crystal; space group; case; theory; remark; result
tetragonal AgCuHgGeTe4; No. 82; cadmium-for-mercury substitution, 1 out of 5; hybrid DFT (HSE06); -; "calculated widest gap in the density of states around EF 0.461 eV; calculated highest occupied to lowest unoccupied eigenvalue gap 0.461 eV"
trigonal GaAlSeS; No. 156; freestanding sheet, 2L; rVV10; doubtful; conduction band minimum below the vacuum level 3.6 eV
SrAsH; P21/m; (110) surface, 6.3 Å film; DFT (r2SCAN); -; surface energy γ 0.4 J m-2
monoclinic In6GaSb7; No. 12; -; DFT (LDA); -; DOS within ~0.4 eV of EF 0.591 states/eV per atom
monoclinic La2ZnCd2Ga2; No. 8; -; DFT (r2SCAN); -; "avg. distance from Zn to its 2 NNs 2.692 angstrom; avg. distance from Cd to its 2 NNs 2.748 angstrom"
orthorhombic InAlAs2; No. 38; -; HSE03; -; DOS within ~0.4 eV of EF 0.301 states/eV per atom
MnFe5CoNi; Immm; neutral Ni vacancy, 32-atom cell; PBEsol+DMFT; -; "maximum long-time d-shell magnetic moment in the paramagnetic phase 2.885 μ_B; largest instantaneous d-electron local moment 3.252 μ_B"
Sn3PtS8; P-3m1; -; rVV10; -; K0 41 GPa
tetragonal Rh3Sn; No. 139; (100) facet, thickness t = 7.9 Å; WC; -; DOS within ~0.2 eV of EF 1.029 states/eV per atom
orthorhombic LaPd4Ga; No. 65; -; DFT (LDA); doubtful: it includes the strain energy of another functional's geometry; ΔEf -0.8 eV per atom
C14 TiCr2; -; -; hybrid DFT (HSE06); -; DOS within ~0.4 eV of EF 0.444 states/eV per atom
rhombohedral KIrF6; No. 166; (11-20) facet, thickness t = 11.4 Å; r2SCAN+rVV10; -; conduction band minimum below the vacuum level 7.1 eV